Simulation summary

rhombohedral GaNTi2 (R-3m)
functional: hybrid DFT (HSE06)
elastic Debye temperature: 620.0 K

rhombohedral AsCdGaS (R3m)
functional: DFT (r2SCAN)
volume: 23.9 Å³ per atom